Calculated properties

harmonic transition-state theory on RPBE//rev-vdW-DF2 predicts that the reaction Al(C2H5)2(acac)* → Al(C2H5)2* + acac* on Al-terminated NiAl(100) (acac: acetylacetonate) (remark: only an estimate, as no saddle converged) has a log10(k$_f$/s⁻¹) at 200 °C of 7.1, a log10(k$_f$/s⁻¹) at 300 °C of 8.3, a log10(k$_f$/s⁻¹) at 400 °C of 9.2, a log10 of the backward rate constant in site⁻¹ s⁻¹ at 300 °C and unit coverages of 8.0 and a log10 of the reactive sticking coefficient at 300 °C of -2.4.